Relaxed structures from a DFT study of a Si vacancy near the interface of SiO2 on 4H-SiC(11-20)

They can include metastable forms and reference structures, such as a clean host or a free molecule. Learned potentials proposed many of the starting structures, and made any amorphous part.

A periodic cell (C80H4O57Si105), relaxed in HSE06:
246
Lattice="10.6618 0 0 0 10.0772 0 0.455 0.5969 26.1351" pbc="T T T"
C 8.151 2.399 0.527
Si 2.76 0.16 0.644
C 2.833 2.075 0.592
Si 1.028 2.623 0.776
Si 6.332 2.69 0.764
C 0.927 4.503 0.798
C 6.325 4.591 0.782
Si 4.604 5.237 0.756
Si 9.908 5.304 0.815
C 10.093 7.136 0.793
C 4.658 7.187 0.799
C 1.014 9.51 0.771
Si 1.185 7.66 0.937
C 6.051 7.95 1.2
C 5.494 1.903 2.227
Si 3.721 2.622 2.186
Si 9.017 2.719 2.166
C 7.103 7.195 2.187
Si 8.981 7.741 2.218
C 3.606 9.59 2.239
Si 0.111 0.166 2.262
C 0.116 2.048 2.272
C 3.697 4.533 2.252
C 8.987 4.634 2.297
Si 1.904 5.133 2.309
Si 7.192 5.257 2.276
Si 3.675 7.699 2.325
Si 5.434 9.98 2.264
C 1.962 7.005 2.422
C 9.08 9.562 2.429
C 8.126 2.065 3.737
Si 2.776 0.158 3.791
Si 8.094 0.178 3.806
C 2.792 2.048 3.751
Si 6.343 2.636 3.771
Si 1.006 2.664 3.809
C 0.999 4.543 3.835
C 6.329 4.55 3.798
Si 4.56 5.182 3.806
Si 9.886 5.199 3.827
C 4.586 7.084 3.83
C 9.861 7.091 3.799
Si 0.991 7.703 3.85
Si 6.353 7.707 3.843
C 1.009 9.596 3.809
C 6.337 9.579 3.837
Si 0.109 0.152 5.34
Si 5.438 0.156 5.342
C 0.116 2.042 5.34
C 5.449 2.048 5.324
Si 3.671 2.671 5.307
Si 9.004 2.673 5.309
C 3.668 4.559 5.337
C 9.002 4.557 5.348
Si 7.225 5.175 5.341
Si 3.669 7.71 5.345
Si 8.998 7.716 5.341
C 3.666 9.6 5.328
C 8.991 9.607 5.347
Si 1.893 5.189 5.356
C 1.889 7.084 5.372
C 7.238 7.068 5.352
C 2.779 2.05 6.847
Si 2.776 0.157 6.863
Si 8.105 0.16 6.875
C 8.109 2.053 6.853
Si 1.002 2.674 6.877
Si 6.333 2.674 6.866
C 1.005 4.561 6.887
C 6.335 4.56 6.876
Si 4.561 5.193 6.869
Si 9.893 5.196 6.876
C 4.564 7.087 6.869
C 9.896 7.091 6.873
Si 1.006 7.715 6.892
Si 6.338 7.711 6.873
C 1 9.604 6.878
C 6.331 9.601 6.873
C 5.441 2.053 8.404
C 10.771 2.056 8.419
Si 3.665 2.676 8.387
Si 8.997 2.681 8.397
C 3.674 4.564 8.403
C 9.005 4.568 8.404
Si 1.9 5.198 8.416
Si 7.231 5.198 8.405
C 1.904 7.093 8.416
C 7.235 7.092 8.4
Si 3.677 7.716 8.396
Si 9.008 7.719 8.404
C 3.667 9.604 8.398
C 8.998 9.608 8.405
Si 5.442 10.236 8.404
Si 10.772 10.24 8.412
C 2.77 2.052 9.914
C 8.103 2.059 9.934
Si 6.328 2.682 9.945
C 6.346 4.57 9.941
Si 4.571 5.198 9.934
Si 9.903 5.203 9.931
C 4.579 7.091 9.913
C 9.911 7.098 9.931
Si 1.018 7.724 9.944
Si 6.352 7.722 9.928
C 0.998 9.616 9.948
C 6.332 9.611 9.936
Si 2.774 10.238 9.931
Si 8.107 10.242 9.935
Si 0.998 2.684 9.962
C 1.015 4.571 9.954
Si 3.653 2.679 11.441
C 7.272 7.102 11.449
Si 3.693 7.712 11.437
C 5.428 2.066 11.486
C 10.757 2.079 11.523
Si 8.988 2.69 11.468
C 3.684 4.561 11.467
C 9.022 4.577 11.461
Si 1.918 5.208 11.484
Si 7.246 5.206 11.468
C 1.92 7.101 11.467
Si 9.041 7.734 11.466
C 3.666 9.601 11.462
C 8.995 9.62 11.466
Si 5.429 10.251 11.463
Si 10.768 10.257 11.487
C 2.719 2.037 12.918
C 4.646 7.037 12.9
C 8.07 2.049 12.997
Si 6.316 2.691 13.037
C 6.369 4.574 13.02
Si 4.588 5.162 13.004
Si 9.942 5.234 12.969
C 9.949 7.116 13.004
Si 1.067 7.747 13.014
Si 6.377 7.744 12.954
C 0.989 9.623 13.019
C 6.296 9.634 12.99
Si 2.754 10.236 12.99
Si 8.074 10.23 12.993
Si 1.002 2.725 13.072
C 1.07 4.623 13.054
Si 3.556 2.604 14.435
Si 8.964 2.738 14.439
Si 3.86 7.692 14.394
C 9.028 4.619 14.474
Si 7.279 5.312 14.492
C 2.077 7.213 14.524
C 7.257 7.172 14.499
Si 9.016 7.708 14.524
C 3.71 9.534 14.476
C 8.98 9.563 14.473
Si 10.69 10.218 14.523
C 10.707 2.041 14.605
C 5.342 2.055 14.562
C 3.715 4.506 14.584
Si 1.986 5.335 14.595
Si 5.434 10.237 14.568
H 8.485 9.936 15.377
H 2.863 2.099 15.637
O 4.762 7.291 15.732
O 0.953 5.069 15.821
O 9.696 6.933 15.846
O 3.049 9.502 15.777
O 6.193 9.495 15.821
O 5.465 2.706 15.856
O 6.425 5.023 15.852
Si 10.01 5.327 15.904
Si 1.795 8.414 15.947
O 0.554 9.451 15.869
O 0.308 2.447 15.992
O 8.43 2.36 15.958
Si 4.983 4.295 15.975
Si 6.295 7.854 15.963
Si 9.654 2.835 16.935
O 9.587 4.452 17.209
O 1.763 7.599 17.328
O 4.36 4.633 17.411
O 6.96 7.57 17.417
O 9.616 2.116 18.341
Si 1.861 7.859 18.914
Si 7.23 8.196 18.896
Si 4.61 4.304 18.962
O 8.712 8.867 18.972
O 3.442 8.095 19.178
O 0.766 9.024 19.216
O 5.96 9.171 19.183
O 4.09 2.826 19.26
O 6.189 4.352 19.286
O 3.759 10.47 19.693
Si 9.329 2.148 19.924
O 3.807 5.331 19.887
O 1.512 6.585 19.854
Si 4.504 9.082 19.882
Si 9.989 9.255 19.922
O 7.197 7.116 20.081
Si 3.361 1.811 20.248
O 1.777 2.079 20.224
O 7.787 2.488 20.249
O 9.756 0.689 20.412
Si 6.915 3.79 20.621
O 10.21 3.238 20.717
Si 2.548 5.759 20.796
Si 1.039 3.046 21.286
O 7.814 4.946 21.271
O 10.079 8.425 21.301
O 1.766 4.482 21.383
O 4.667 8.688 21.441
Si 7.271 6.436 21.538
O 5.775 3.502 21.716
O 3.769 1.919 21.805
O 3.144 6.62 22.033
O 5.803 6.474 22.228
Si 4.503 7.416 22.429
Si 5.068 2.385 22.618
O 8.311 7.113 22.552
O 6.103 1.164 22.715
Si 9.238 8.416 22.665
O 1.074 2.354 22.759
O 8.3 9.732 22.766
Si 7.317 0.62 23.603
O 10.076 3.755 24.037
O 4.429 7.917 23.962
O 10.218 8.326 23.954
O 8.188 1.871 24.137
O 4.615 2.944 24.058
Si 0.909 3.151 24.153
O 2.275 4.036 24.343
O 7.626 4.464 24.395
O 6.562 9.795 24.73
Si 8.712 3.264 24.78
Si 3.678 3.693 25.142
O 7.383 7.249 25.057
Si 7.757 5.715 25.438
Si 4.05 8.408 25.448
Si 10.227 8.842 25.49
O 3.924 10.045 25.524
O 0.807 2.462 25.616
O 4.318 5.137 25.578
H 6.07 2.786 25.721
O 9.361 5.662 25.695
Si 7.299 8.752 25.717
O 0.707 10.01 25.66
O 2.565 7.792 25.785
O 8.761 9.448 25.809
H 1.898 5.513 26.062

A periodic cell (C80H4O57Si105, charge -1, net moment 1 μB), relaxed in HSE06:
246
Lattice="10.6618 0 0 0 10.0772 0 0.455 0.5969 26.1351" pbc="T T T"
C 8.151 2.397 0.528
C 2.829 2.076 0.6
Si 2.746 0.158 0.659
Si 1.019 2.621 0.794
Si 6.341 2.685 0.772
C 0.916 4.505 0.8
C 6.32 4.588 0.789
Si 4.603 5.238 0.76
Si 9.894 5.319 0.826
C 10.082 7.149 0.796
C 4.654 7.188 0.799
C 1.003 9.514 0.782
Si 1.172 7.667 0.943
C 6.054 7.958 1.196
C 5.495 1.9 2.231
Si 3.724 2.619 2.191
Si 9.011 2.701 2.163
C 7.106 7.199 2.187
Si 8.976 7.832 2.225
C 3.614 9.591 2.242
Si 10.693 0.145 2.263
C 0.113 2.045 2.282
C 3.693 4.533 2.253
C 8.983 4.629 2.301
Si 1.898 5.135 2.309
Si 7.198 5.266 2.277
Si 3.671 7.703 2.326
C 9.003 9.628 2.315
Si 5.455 9.971 2.259
C 1.959 7.006 2.423
Si 8.129 0.157 3.746
C 8.129 2.063 3.745
Si 2.769 0.154 3.788
C 2.793 2.047 3.755
Si 6.353 2.629 3.77
Si 1.002 2.661 3.805
C 0.997 4.542 3.838
C 6.328 4.549 3.799
Si 4.561 5.182 3.804
Si 9.883 5.209 3.822
C 4.584 7.083 3.831
C 9.859 7.092 3.797
Si 0.982 7.712 3.848
Si 6.355 7.71 3.837
C 1.011 9.6 3.804
C 6.343 9.576 3.842
Si 0.104 0.146 5.328
Si 5.446 0.153 5.333
C 0.116 2.04 5.344
C 5.45 2.046 5.327
Si 3.673 2.669 5.303
Si 9.002 2.67 5.301
C 3.667 4.558 5.338
Si 7.227 5.176 5.335
Si 3.667 7.712 5.34
Si 9.001 7.726 5.331
C 3.67 9.601 5.331
C 9.002 4.556 5.35
Si 1.891 5.19 5.35
C 1.89 7.084 5.373
C 7.238 7.067 5.353
C 8.986 9.612 5.352
Si 8.111 0.157 6.864
C 2.779 2.05 6.85
C 8.11 2.053 6.858
Si 1.001 2.672 6.871
Si 6.335 2.672 6.86
C 1.005 4.561 6.888
C 6.335 4.559 6.877
Si 4.562 5.193 6.864
Si 9.892 5.197 6.868
C 4.565 7.087 6.87
C 9.896 7.092 6.875
Si 1.006 7.716 6.887
Si 6.341 7.712 6.865
C 1.002 9.604 6.88
C 6.334 9.601 6.877
Si 2.776 10.233 6.857
C 5.442 2.053 8.407
C 10.772 2.056 8.422
Si 3.666 2.676 8.382
Si 8.996 2.68 8.392
C 3.675 4.564 8.404
C 9.006 4.568 8.406
Si 1.9 5.198 8.41
Si 7.232 5.198 8.399
C 1.905 7.093 8.418
C 7.236 7.092 8.401
Si 3.679 7.716 8.391
Si 9.01 7.721 8.398
C 3.668 9.604 8.399
C 8.998 9.609 8.411
Si 5.444 10.235 8.398
Si 10.772 10.239 8.405
C 2.771 2.052 9.915
C 8.104 2.06 9.937
Si 6.329 2.682 9.941
C 6.346 4.57 9.943
Si 4.572 5.198 9.929
Si 9.904 5.204 9.925
C 4.58 7.091 9.915
C 9.912 7.098 9.933
Si 1.019 7.724 9.94
Si 6.354 7.722 9.923
C 6.333 9.611 9.938
Si 2.775 10.237 9.926
Si 8.109 10.242 9.932
Si 0.998 2.684 9.957
C 1.016 4.571 9.955
C 0.999 9.616 9.95
Si 3.653 2.679 11.437
Si 3.695 7.712 11.433
C 5.429 2.066 11.488
C 10.758 2.079 11.524
Si 8.989 2.69 11.465
C 3.685 4.561 11.467
C 9.023 4.578 11.462
Si 1.919 5.208 11.479
Si 7.247 5.206 11.464
C 1.921 7.102 11.468
C 7.274 7.102 11.451
Si 9.042 7.734 11.462
C 3.667 9.602 11.464
C 8.996 9.621 11.469
Si 5.43 10.251 11.46
Si 10.77 10.257 11.483
C 2.719 2.037 12.919
C 4.647 7.037 12.901
C 8.07 2.05 12.999
Si 6.317 2.691 13.035
C 6.37 4.574 13.021
Si 4.59 5.162 13.001
Si 9.942 5.234 12.966
C 9.95 7.116 13.006
Si 1.069 7.747 13.011
Si 6.379 7.744 12.952
C 0.99 9.623 13.02
C 6.297 9.634 12.991
Si 2.755 10.235 12.988
Si 8.076 10.23 12.992
Si 1.002 2.725 13.069
C 1.071 4.623 13.054
Si 3.557 2.605 14.433
Si 8.964 2.739 14.438
Si 3.861 7.692 14.392
C 9.029 4.62 14.474
Si 7.279 5.312 14.49
C 2.078 7.214 14.525
C 7.258 7.173 14.5
Si 9.017 7.709 14.522
C 3.711 9.534 14.476
C 8.981 9.564 14.474
Si 10.691 10.218 14.521
C 10.708 2.042 14.605
C 5.343 2.055 14.562
C 3.716 4.507 14.584
Si 1.986 5.335 14.592
Si 5.435 10.237 14.566
H 8.487 9.936 15.379
H 2.868 2.102 15.638
O 4.763 7.293 15.733
O 0.954 5.071 15.82
O 9.696 6.934 15.847
O 3.05 9.502 15.778
O 6.193 9.497 15.822
O 5.469 2.706 15.856
O 6.427 5.023 15.852
Si 10.011 5.329 15.901
Si 1.796 8.414 15.945
O 0.555 9.452 15.869
O 0.309 2.447 15.995
O 8.431 2.363 15.959
Si 4.985 4.294 15.974
Si 6.296 7.855 15.963
Si 9.655 2.838 16.936
O 9.59 4.455 17.209
O 1.762 7.6 17.327
O 4.362 4.629 17.41
O 6.957 7.57 17.419
O 9.617 2.122 18.343
Si 1.856 7.863 18.913
Si 7.227 8.196 18.9
Si 4.609 4.306 18.964
O 8.707 8.875 18.965
O 3.437 8.103 19.176
O 0.759 9.027 19.208
O 5.956 9.169 19.184
O 4.082 2.832 19.266
O 6.188 4.351 19.288
O 3.761 10.476 19.685
Si 9.329 2.153 19.928
O 3.805 5.341 19.878
O 1.511 6.588 19.851
Si 4.499 9.087 19.885
Si 9.983 9.257 19.922
O 7.203 7.119 20.084
O 1.778 2.076 20.235
O 7.787 2.495 20.247
Si 3.363 1.812 20.258
O 9.755 0.692 20.408
Si 6.91 3.792 20.629
O 10.214 3.241 20.717
Si 2.549 5.763 20.795
Si 1.041 3.047 21.297
O 7.808 4.95 21.272
O 10.076 8.422 21.291
O 1.77 4.483 21.374
O 4.657 8.695 21.442
Si 7.275 6.443 21.549
O 5.766 3.501 21.715
O 3.779 1.908 21.81
O 3.146 6.625 22.027
O 5.803 6.488 22.225
Si 4.499 7.425 22.44
Si 5.075 2.38 22.632
O 8.325 7.111 22.551
O 6.12 1.167 22.71
Si 9.256 8.415 22.675
O 1.074 2.359 22.765
O 8.304 9.724 22.761
Si 7.324 0.608 23.616
O 10.27 8.316 23.931
O 10.074 3.749 24.042
O 4.411 7.924 23.964
O 8.191 1.865 24.133
O 4.612 2.943 24.061
Si 0.908 3.153 24.168
O 2.279 4.033 24.339
O 7.626 4.454 24.396
O 6.53 9.778 24.712
Si 8.711 3.253 24.8
O 7.335 7.225 25.041
Si 3.676 3.69 25.157
Si 7.746 5.705 25.444
Si 4.039 8.413 25.46
Si 10.235 8.838 25.48
O 3.91 10.049 25.529
O 0.812 2.46 25.622
O 4.317 5.137 25.578
H 6.068 2.786 25.733
O 9.351 5.681 25.695
Si 7.286 8.735 25.697
O 8.746 9.416 25.671
O 0.712 10.008 25.653
O 2.558 7.79 25.791
H 1.888 5.514 26.065

A periodic cell (C160H8O114Si211), relaxed in HSE06:
493
Lattice="10.6618 10.0772 0 -10.6618 10.0772 0 0.455 0.5969 26.1351" pbc="T T T"
C -2.51 2.409 0.513
C -2.555 12.177 0.541
C -4.251 9.506 0.61
Si -7.913 10.238 0.603
C 2.844 12.126 0.596
C -7.839 12.173 0.584
C -6.135 7.064 0.652
Si -4.333 7.602 0.661
Si 2.819 10.223 0.672
Si -2.546 10.27 0.735
Si 4.563 15.244 0.722
Si 1.022 2.648 0.774
C 0.933 4.538 0.801
C -4.343 4.569 0.819
Si -0.745 5.347 0.802
Si 4.62 5.253 0.761
C -0.585 7.213 0.754
C 4.685 7.196 0.807
C -9.658 9.516 0.752
C 1.099 9.502 0.772
Si 1.038 12.682 0.769
Si -4.328 12.811 0.766
Si 6.336 12.754 0.769
C 0.937 14.569 0.78
C -4.311 14.691 0.792
Si -0.74 15.382 0.809
C -0.59 17.217 0.788
Si 1.207 7.663 0.927
Si 1.161 17.739 0.907
C 6.07 7.968 1.208
Si -5.23 10.222 2.149
Si 0.118 0.172 2.246
Si -1.626 2.716 2.151
C -3.396 7.088 2.216
C 7.118 7.212 2.195
Si -6.952 7.704 2.248
Si -1.613 7.756 2.241
C -7.017 9.613 2.178
C -1.649 9.643 2.244
Si 0.124 10.237 2.239
C 5.503 11.967 2.231
Si 3.728 12.681 2.188
Si -6.963 12.756 2.184
Si -1.655 12.803 2.15
C 3.694 14.585 2.243
Si -1.676 17.827 2.217
C 0.127 2.051 2.267
C -1.634 4.618 2.288
C 3.695 4.57 2.252
Si -3.418 5.198 2.309
Si 1.911 5.156 2.311
Si 3.69 7.702 2.328
C 3.644 9.588 2.26
Si 5.46 9.975 2.275
C -5.201 12.117 2.252
C 0.115 12.124 2.263
C -1.668 14.706 2.283
Si 1.913 15.209 2.288
Si -3.455 15.357 2.283
C 1.97 7.017 2.422
C 9.088 9.57 2.425
C 1.983 17.091 2.375
C -4.319 9.606 3.715
Si -7.867 10.239 3.747
C -7.867 12.134 3.739
C 2.797 12.121 3.748
C 8.139 12.146 3.728
C -2.535 12.155 3.726
Si 1.012 2.671 3.803
C -4.322 4.532 3.805
C 1.015 4.55 3.835
Si -0.753 5.207 3.821
Si 4.57 5.198 3.809
C -6.054 7.083 3.768
C -0.755 7.106 3.798
C 4.599 7.094 3.835
Si -4.289 7.718 3.758
C -9.635 9.598 3.783
C 1.015 9.601 3.786
C 6.357 9.583 3.847
Si 2.787 10.235 3.791
Si -2.546 10.262 3.764
Si 8.11 10.26 3.805
Si 1.011 12.745 3.796
Si 6.353 12.702 3.772
Si -4.314 12.763 3.778
C 1.008 14.625 3.818
C -4.317 14.661 3.807
Si -0.766 15.276 3.814
Si 4.575 15.254 3.778
C -0.785 17.169 3.786
Si 1.011 17.783 3.819
Si 1.022 7.712 3.855
Si 6.368 7.714 3.85
Si 0.128 0.156 5.322
C 0.126 2.047 5.332
Si -1.647 2.68 5.299
C -1.648 4.568 5.338
C 3.681 4.564 5.334
Si -3.427 5.186 5.33
C -3.419 7.087 5.304
Si -6.972 7.713 5.3
Si -1.65 7.723 5.323
Si 3.685 7.715 5.349
C -6.977 9.604 5.287
C -1.662 9.615 5.306
C 3.675 9.603 5.329
C 9.012 9.612 5.339
Si -5.203 10.237 5.279
Si 0.119 10.236 5.321
Si 5.448 10.236 5.344
C -5.201 12.133 5.311
C 0.124 12.126 5.328
C 5.457 12.124 5.322
Si -6.981 12.752 5.295
Si -1.65 12.758 5.297
Si 3.681 12.752 5.298
C -1.649 14.641 5.339
C 3.681 14.641 5.316
Si -3.422 15.269 5.345
Si 1.906 15.27 5.337
C 1.909 17.165 5.342
Si -1.644 17.799 5.333
Si 1.908 5.194 5.354
C 1.911 7.09 5.374
C 7.257 7.079 5.356
C -6.085 7.092 6.835
Si -4.311 7.717 6.837
C -4.318 9.607 6.826
Si -7.867 10.236 6.835
Si -2.544 10.241 6.844
C -7.871 12.13 6.834
C -2.542 12.134 6.84
C 2.788 12.133 6.839
C 8.12 12.136 6.843
Si 1.014 2.677 6.868
C -4.315 4.568 6.865
C 1.016 4.566 6.882
Si -0.758 5.201 6.867
Si 4.574 5.196 6.867
C -0.757 7.098 6.859
C 4.581 7.091 6.869
Si 1.018 7.72 6.886
Si 6.354 7.717 6.873
C -9.643 9.607 6.858
C 1.008 9.609 6.862
C 6.345 9.606 6.871
Si 2.785 10.239 6.858
Si 8.12 10.242 6.866
Si -4.318 12.754 6.855
Si 1.012 12.756 6.865
Si 6.344 12.757 6.858
C -4.314 14.641 6.872
C 1.018 14.643 6.871
Si -0.755 15.277 6.865
Si 4.573 15.275 6.85
C -0.748 17.173 6.862
Si 1.025 17.796 6.87
C 0.121 2.059 8.409
Si -1.654 2.684 8.387
C -1.646 4.572 8.395
C 3.684 4.566 8.398
Si -3.421 5.203 8.393
Si 1.91 5.2 8.411
C -3.418 7.098 8.374
C 1.914 7.097 8.411
C 7.25 7.095 8.397
Si -6.97 7.718 8.37
Si -1.645 7.724 8.389
Si 3.689 7.719 8.393
C -6.981 9.606 8.373
C -1.656 9.612 8.382
C 3.676 9.608 8.392
C 9.012 9.611 8.395
Si -5.207 10.238 8.372
Si 0.119 10.244 8.397
Si 5.452 10.241 8.399
C -5.209 12.132 8.392
C 0.12 12.137 8.407
C 5.452 12.135 8.396
Si -6.986 12.755 8.376
Si -1.655 12.761 8.385
Si 3.675 12.758 8.377
C -1.645 14.648 8.394
C 3.686 14.646 8.387
Si -3.419 15.278 8.4
Si 1.912 15.278 8.401
C 1.918 17.173 8.397
Si -1.639 17.799 8.394
Si 0.126 20.319 8.396
C -4.305 4.573 9.93
C 1.024 4.572 9.948
Si -0.749 5.206 9.922
Si 4.58 5.199 9.931
C -6.072 7.094 9.892
C -0.743 7.101 9.919
C 4.589 7.093 9.911
Si -4.299 7.724 9.908
Si 1.027 7.726 9.938
Si 6.363 7.723 9.924
C -9.651 9.617 9.933
C -4.32 9.613 9.911
C 1.006 9.618 9.936
C 6.342 9.613 9.931
Si -7.875 10.238 9.912
Si -2.546 10.244 9.916
Si 2.783 10.24 9.925
Si 8.118 10.244 9.926
C -7.88 12.13 9.902
C -2.549 12.138 9.922
C 2.781 12.132 9.903
C 8.114 12.139 9.925
Si -4.324 12.76 9.935
Si 1.007 12.763 9.949
Si 6.339 12.762 9.937
C -4.307 14.648 9.935
C 1.025 14.65 9.939
Si -0.749 15.282 9.921
Si 4.581 15.278 9.92
C -0.739 17.176 9.922
Si 1.03 17.803 9.928
Si 1.009 2.685 9.952
C -3.382 7.104 11.434
C 7.28 7.102 11.445
Si -6.958 7.712 11.419
Si 3.701 7.712 11.434
C -6.986 9.601 11.445
C -1.659 9.621 11.449
Si -5.223 10.25 11.446
Si -6.999 12.756 11.432
Si 3.663 12.757 11.43
C 0.106 2.079 11.513
Si -1.663 2.69 11.46
C -1.631 4.578 11.452
C 3.692 4.56 11.463
Si -3.407 5.207 11.458
Si 1.926 5.208 11.48
C 1.927 7.103 11.465
Si -1.613 7.735 11.454
C 3.673 9.602 11.459
C 9.005 9.62 11.456
Si 0.114 10.258 11.474
Si 5.437 10.252 11.458
C -5.223 12.142 11.476
C 5.439 12.144 11.478
C 0.105 12.156 11.509
Si -1.665 12.767 11.458
C 3.693 14.638 11.453
C -1.632 14.654 11.451
Si -3.408 15.283 11.463
Si 1.927 15.286 11.47
C 1.93 17.179 11.451
Si -1.612 17.811 11.458
Si 0.117 20.334 11.473
C -6.007 7.036 12.884
C 4.649 7.037 12.901
Si -4.277 7.742 12.943
C -7.933 12.113 12.909
C 2.728 12.113 12.907
C -4.285 4.573 13.01
Si -0.713 5.234 12.963
Si 4.595 5.16 13.005
C -0.708 7.116 12.996
Si 1.073 7.746 13.013
Si 6.382 7.742 12.95
C -4.358 9.632 12.976
C 0.995 9.622 13.007
C 6.302 9.633 12.986
Si -7.898 10.233 12.977
Si -2.581 10.229 12.979
Si 2.76 10.235 12.987
Si 8.081 10.228 12.985
C -2.583 12.126 12.988
C 8.079 12.126 12.989
Si -4.337 12.766 13.03
Si 6.326 12.767 13.03
C -4.287 14.649 13.015
C 1.078 14.699 13.04
Si 4.597 15.238 12.991
Si -0.713 15.309 12.961
C -0.705 17.191 12.996
Si 1.075 17.822 12.998
C 0.998 19.699 13.005
Si 1.012 2.724 13.064
C 1.078 4.623 13.051
Si 1.011 12.802 13.057
Si -1.69 2.736 14.432
Si -6.796 7.687 14.378
Si 3.859 7.691 14.396
Si -7.097 12.676 14.43
Si 3.565 12.68 14.424
Si -1.689 12.813 14.432
C -1.627 4.617 14.467
Si -3.377 5.309 14.484
C -3.4 7.169 14.492
C 2.077 7.215 14.536
C 7.263 7.167 14.493
Si -1.642 7.708 14.515
C -6.944 9.528 14.464
C 3.711 9.533 14.481
C -1.677 9.563 14.459
C 8.987 9.56 14.463
Si 0.032 10.221 14.507
Si 10.697 10.217 14.509
C -1.628 14.693 14.467
Si -3.378 15.384 14.489
C 2.084 17.287 14.505
Si -1.639 17.781 14.517
C 0.054 2.04 14.596
C 3.722 4.502 14.588
Si 1.991 5.333 14.596
Si -5.219 10.229 14.56
Si 5.44 10.234 14.566
C -5.31 12.125 14.556
C 0.056 12.12 14.587
C 5.351 12.129 14.555
C 3.722 14.582 14.569
Si 1.993 15.41 14.58
H -2.172 9.937 15.362
H 8.494 9.934 15.367
H -7.789 12.166 15.629
H 2.873 12.174 15.625
O -5.899 7.281 15.718
O 4.764 7.285 15.73
O -4.233 5.02 15.843
O 0.957 5.069 15.821
O -0.962 6.933 15.838
O -7.607 9.491 15.765
O -4.463 9.482 15.815
O 3.057 9.495 15.788
O 6.199 9.487 15.818
O 5.469 12.783 15.849
O -4.231 15.093 15.85
O 0.962 15.143 15.806
O -0.961 17.004 15.839
Si -0.648 5.327 15.899
O 0.559 9.469 15.857
O -5.185 12.774 15.851
Si -0.643 15.397 15.898
Si 1.796 18.484 15.927
O 0.561 19.527 15.854
O 0.317 2.445 15.984
Si -4.366 7.84 15.962
Si 6.298 7.844 15.955
Si 1.789 8.422 15.963
O -2.21 12.427 15.954
O 8.44 12.434 15.952
O 0.33 12.52 15.973
Si -5.67 14.36 15.982
Si 4.985 14.371 15.964
Si -0.998 2.833 16.93
Si -0.979 12.897 16.927
O -1.071 4.45 17.202
O -1.055 14.514 17.203
O 1.735 17.656 17.298
O 4.376 4.603 17.427
O -3.724 7.539 17.427
O 6.957 7.541 17.406
O 1.698 7.651 17.367
O 4.349 14.707 17.394
O -1.026 2.118 18.338
O -0.985 12.165 18.329
Si 7.199 8.149 18.896
Si -3.478 8.179 18.909
Si 4.576 14.374 18.948
Si 1.807 17.898 18.887
Si 1.773 7.842 18.967
O -2.019 8.896 18.971
O 8.665 8.851 18.982
Si -6.081 14.364 18.988
O -7.279 8.062 19.164
O 3.352 8.079 19.243
O -4.766 9.137 19.153
O 5.907 9.094 19.177
O 4.028 12.905 19.242
O 0.716 19.062 19.194
O -6.593 12.885 19.292
O 6.153 14.409 19.279
O 0.662 8.958 19.362
O -4.521 14.433 19.372
O -6.962 10.447 19.66
O 3.761 10.463 19.655
O 1.455 16.608 19.806
Si -1.341 2.135 19.916
O 3.751 5.316 19.887
O 1.444 6.534 19.868
Si -6.22 9.059 19.851
Si 4.457 9.056 19.889
Si -1.333 12.223 19.901
O 3.777 15.408 19.869
Si -0.711 19.309 19.917
Si -0.799 9.244 20.002
O -3.468 7.144 20.14
O 7.19 7.055 20.067
Si 3.329 11.865 20.227
O 1.74 12.108 20.227
O -2.877 12.568 20.16
O 7.774 12.553 20.215
O 1.756 2.065 20.252
Si -7.324 11.856 20.266
O 9.735 10.748 20.397
O -0.957 10.775 20.454
Si 6.889 13.841 20.604
O -0.474 3.214 20.739
O -0.467 13.317 20.706
Si -3.759 13.814 20.658
Si 2.505 5.742 20.811
Si 2.499 15.811 20.764
Si 1.017 3.029 21.312
O -2.886 4.927 21.26
Si 1.015 13.093 21.284
O -2.887 14.982 21.331
O -0.609 18.485 21.3
O 1.742 4.465 21.417
O -0.905 8.457 21.399
O -6.043 8.666 21.406
O 1.76 14.519 21.37
O 4.634 8.687 21.453
Si -3.423 16.483 21.54
Si -3.456 6.398 21.572
O 5.758 13.532 21.702
O -6.903 11.914 21.82
O 3.745 11.959 21.782
O -4.815 13.371 21.773
O 3.107 6.62 22.036
O 3.058 16.701 21.997
O -4.96 6.408 22.177
O 5.759 6.447 22.206
Si -6.228 7.391 22.379
Si 4.473 7.406 22.43
O -2.405 17.205 22.545
Si 5.053 12.403 22.591
O -2.498 7.012 22.714
O 6.091 11.183 22.668
Si -5.631 12.35 22.695
Si -1.447 18.487 22.666
O 1.063 2.35 22.789
Si -1.644 8.373 22.824
O 8.321 9.755 22.786
O 1.029 12.403 22.758
O -4.736 11.065 23.023
O -2.679 9.563 23.15
Si 7.31 10.713 23.594
O -6.272 7.903 23.907
Si -3.45 10.738 23.942
O -0.613 3.776 24.016
O 4.437 7.906 23.965
O -0.506 8.297 23.977
O -2.504 12.052 23.959
O 4.612 12.927 24.046
O -6.11 13.067 24.049
O -0.466 18.379 23.953
O 8.119 12.016 24.105
O -0.577 13.835 24.091
Si 0.883 3.18 24.162
Si 0.898 13.184 24.164
O 2.28 14.042 24.339
O 2.236 4.084 24.361
O -3.057 4.551 24.419
O -3.037 14.557 24.433
O 6.568 9.816 24.736
Si -1.985 3.318 24.765
Si -1.968 13.335 24.778
Si 3.649 3.735 25.147
O 7.417 7.276 25.068
Si 3.686 13.69 25.126
Si -6.723 8.355 25.377
Si -0.335 8.968 25.429
O -4.172 10.467 25.394
Si -2.899 5.767 25.512
O -3.238 7.385 25.471
Si 4.075 8.396 25.455
O -6.819 9.993 25.477
O 3.961 10.032 25.541
O 4.335 15.129 25.536
Si -2.889 15.817 25.453
Si -0.442 18.926 25.478
O 0.78 2.492 25.623
O 4.32 5.165 25.586
O 1.008 9.919 25.556
O -1.488 10.095 25.563
O 0.803 12.49 25.629
O 0.692 20.101 25.643
O -1.286 5.667 25.692
Si 7.313 8.78 25.724
H 6.07 12.861 25.723
H -4.646 12.968 25.74
O -1.289 15.712 25.702
O 2.434 17.858 25.691
O 2.61 7.75 25.811
O 8.769 9.486 25.805
H 1.904 15.574 26.039
H 1.916 5.538 26.07
